Simulation summary

one-shot HSE06 on r2SCAN+rVV10 orbitals and geometries run on freestanding (111) film of cubic-phase CeO2 (fluorite, space group Fm-3m) with a thickness of 6 cation layers, bare surfaces (remark: not checked against measurements) finished: surface energy (mean of both faces) = 0.80 J/m2, energy relative to the bulk cubic (fluorite, Fm-3m) phase = 213.2 meV per cation
LDA on r2SCAN+rVV10 geometries run on slab model of the antipolar orthorhombic Pbca ZrO2 (100) surface (free-standing, 6 cation layers), H2O adsorbed on both surfaces at 1 per 27 Å² each, indexed to lattice parameters 10.1, 5.3 and 5.1 Å (remark: the same calculation in r2SCAN+rVV10 missed its lab check) finished: surface energy (mean of both faces, relative to the crystal and free H2O at 0 K) = 0.68 J/m2, energy change from the bare film (per H2O taken up, negative if favorable) = -2.127 eV
PBEsol on r2SCAN+rVV10 geometries run on a free-standing (100) film of 8 cation layers cut from rock salt (Fm-3m) MgO, 2×2 cell, with 4 HF taken up on each face per 35 Å² cell (remark: not checked against measurements; it may have no barrier to the lower form; only metastable) finished: surface energy (mean of both faces, relative to the crystal and free HF at 0 K) = -1.36 J/m2, energy relative to the bulk rock salt (Fm-3m) phase and free HF at 0 K = -186.1 meV per cation, energy change from the bare film (per HF taken up, negative if favorable) = -1.292 eV
LDA on r2SCAN+rVV10 geometries run on isolated slab with 12 metal-atom layers built from bulk P21/c Hf0.5Zr0.5O2 in the (001) orientation, interleaved Hf and Zr atomic planes, adsorbate-free (remark: not checked against measurements) finished: surface energy (mean of both faces) = 1.92 J/m2, energy relative to the bulk monoclinic (P21/c) phase = 265.3 meV per cation, energy of the crystal that it was cut from relative to the bulk monoclinic (P21/c) phase = 0.3 meV per cation, magnitude of the difference between its faces' vacuum levels = 0.26 eV
r2SCAN on r2SCAN+rVV10 geometries run on free-standing (011) slab of polar orthorhombic (Pca21) HfO2 with 8 cation layers, c-axis polarization, per 37 Å² cell: 1 extra F⁻ on the positive side, 1 extra H⁺ on the negative side (remark: not checked against measurements) finished: surface energy (mean of both faces, relative to the crystal and free HF at 0 K) = 1.11 J/m2, energy relative to the bulk monoclinic (P21/c) phase and free HF at 0 K = 384.0 meV per cation, energy of the crystal that it was cut from relative to the bulk monoclinic (P21/c) phase = 61.7 meV per cation
rev-vdW-DF2 run on CuAl2 [I4/mcm], (100) surface, outer planes as cut: Al2/Cu2/Al2/Al2 at depths of 0.0/1.0/1.9/3.0 Å, axes: 6.0 × 6.0 × 4.9 Å (remark: not checked against measurements) finished: surface energy = 1.46 J/m2
PBEsol on r2SCAN+rVV10 geometries run on a free-standing (0001) film of 10 cation layers cut from wurtzite (P63mc) AlN, 2×2 cell, with 3 × (F⁻ added on the positive face and H⁺ added on the negative face) per 33 Å² cell (remark: not checked against measurements) finished: surface energy (mean of both faces, relative to the crystal and free HF at 0 K) = -0.01 J/m2, energy relative to the bulk wurtzite (P63mc) phase and free HF at 0 K = -0.6 meV per cation, energy change from the bare film (per pair of charges put on the faces, taking up HF, negative if favorable) = -5.197 eV
PBEsol run on NiAl [Pm-3m], (2 -1 1) surface, unreconstructed, vicinal to Al-ended (100), lowest-energy edge termination in PBEsol at midway chemical potentials, whose least coordinated atom is Al with 6 neighbours, stoichiometric (remark: not checked against measurements) finished: surface energy (chemical potentials midway between the pure elements' limits) = 2.17 J/m2
LDA on r2SCAN+rVV10 geometries run on freestanding rutile-type TiO2 (P42/mnm) nanosheet with (100) faces and a thickness of 3 cation layers, bare surfaces (remark: not checked against measurements) finished: surface energy (mean of both faces) = 1.18 J/m2, magnitude of the difference between its faces' vacuum levels = 0.00 eV
r2SCAN on r2SCAN+rVV10 geometries run on isolated slab of 6 cation layers cut parallel to the (100) plane of β-Ga2O3 (space group C2/m), indexed with a = 12.2 Å, b = 3.0 Å, c = 5.8 Å, (2×1) slab, each surface with 2 adsorbed NH3 per 35 Å² (remark: not checked against measurements) finished: surface energy (mean of both faces, relative to the crystal and free NH3 at 0 K) = 0.12 J/m2, energy relative to the bulk β (C2/m) phase and free NH3 at 0 K = 22.0 meV per cation, energy change from the bare film (per NH3 taken up, negative if favorable) = -0.612 eV
r2SCAN on r2SCAN+rVV10 geometries run on freestanding rutile-type GeO2 (P42/mnm) nanosheet with (100) faces and a thickness of 10 cation layers, bare surfaces (remark: not checked against measurements) finished: surface energy (mean of both faces) = 1.19 J/m2, energy relative to the bulk rutile (P42/mnm) phase = 188.4 meV per cation, magnitude of the difference between its faces' vacuum levels = 0.00 eV
rev-vdW-DF2 run on NiSi(111) surface [Pnma], outer planes as cut: Si/Ni/Ni/Si at depths of 0.0/0.7/1.0/1.7 Å, axes: 5.2 × 3.4 × 5.6 Å (remark: not checked against measurements; the surface reconstructs far from this termination) finished: surface energy = 1.99 J/m2
rev-vdW-DF2 run on PdAl(110) surface [P213], outer planes as cut: Pd/AlPd/Al/Al at depths of 0.0/0.7/1.4/1.8 Å (remark: not checked against measurements) finished: surface energy = 1.92 J/m2
PBEsol run on Cu(335) surface [Fm-3m], off-cut from (111), not reconstructed (remark: not checked against measurements) finished: surface energy = 1.81 J/m2 [measured: Cu (Fm-3m): mean surface energy 1.725 J/m² (crystal-vapor)]
LDA on rescaled PBEsol geometries run on RuAl(401) surface [Pm-3m], unreconstructed, vicinal to Al-ended (100), second lowest-energy edge termination in PBEsol at midway chemical potentials, whose least coordinated atom is Al with 8 neighbours, with 0.5 fewer Al atoms per period than the crystal and its terraces would have (remark: not checked against measurements) finished: surface energy (chemical potentials midway between the pure elements' limits) = 1.88 J/m2